{"compound": "hexagonal ScFe4B", "space_group": "#191", "method": "r²SCAN", "worst-axis resistivity scaling figure of merit ρ0 × λ [×10⁻¹⁶ Ω m²]": 23.0, "transport spin polarization [%]": 61}
{"compound": "tetragonal BaAg4Te3", "space_group": "#123", "method": "r²SCAN+rVV10", "elastic tensor component C11 [GPa]": 73.3, "elastic tensor component C12 [GPa]": 28.3, "elastic tensor component C13 [GPa]": 41.1, "elastic tensor component C33 [GPa]": 80.7, "elastic tensor component C44 [GPa]": 11.0, "elastic tensor component C66 [GPa]": 9.8}
{"compound": "trigonal K2Bi2Al2O7", "space_group": "#164", "method": "r²SCAN", "conduction-band effective mass [m0]": 0.70}
{"compound": "triclinic C16H13BrN4O4S", "space_group": "#2", "method": "r²SCAN", "r2SCAN band gap without spin-orbit coupling [eV]": 1.69}
{"compound": "rhombohedral YPdAl4Ge2", "space_group": "#166", "method": "r²SCAN", "real dielectric function ε1(633 nm)": 17, "imaginary part of the relative permittivity at 633 nm": 22}
{"compound": "orthorhombic NdMn6Sn6", "space_group": "#71", "system": "119Sn Mössbauer resonance", "method": "r²SCAN", "average Mössbauer isomer shift (IS) referenced to CaSnO3 or SnO2 [mm/s]": 1.94}
{"compound": "trigonal CsMgScI6", "space_group": "#149", "method": "r²SCAN+rVV10", "mh* (ab plane) [m0]": 1.3}
{"compound": "triclinic C10H13NO6", "space_group": "#1", "method": "r²SCAN+rVV10", "conduction-band effective mass [m0]": 9.90}
{"compound": "CoNi2Sn4", "space_group": "C2/m", "method": "r²SCAN", "real dielectric function ε1(633 nm)": 1.8, "imaginary part of the relative permittivity at 633 nm": 21}
{"compound": "tetragonal Zr4Ga5Al", "space_group": "#83", "method": "r²SCAN", "bare plasma frequency ωpl [eV]": 3.60, "vF,rms [×10⁵ m/s]": 4.31, "ρλ [×10⁻¹⁶ Ω m²]": 17.7, "lowest free-carrier plasma energy [eV]": 3.09, "Drude plasma energy (maximum over directions) [eV]": 3.83, "ρλ along the most favorable axis [×10⁻¹⁶ Ω m²]": 16.4}
{"compound": "monoclinic KCuCoSe3", "space_group": "#11", "method": "r²SCAN", "per-atom electron population of the occupied Se(4p) states": 4.7, "barycentre of the filled part of the Se 4p band referenced to the Fermi energy [eV]": -3.18}
{"compound": "Ra3CdSi2O8", "space_group": "P-3m1", "method": "r²SCAN", "n-type DOS effective mass [m0]": 0.38, "effective density of states in the conduction band at 300 K [cm⁻³]": 5.8e+18, "energy separation to the next conduction band [eV]": 1.69, "effective mass of holes [m0]": 3.5, "density of states effective mass of holes [m0]": 7.6, "valence band effective density of states Nv at 300 K [cm⁻³]": 5.3e+20}